Simulation summary

1. GeSiC2 (No. 160), +1% axial strain in the [0001] direction: HSE06 hybrid DFT theoretical min. direct gap 2.917 eV
2. CsKRb2Mg4P4 (No. 107), (100) biaxial strain, ε = +2%: TASK theoretical min. direct gap 3.402 eV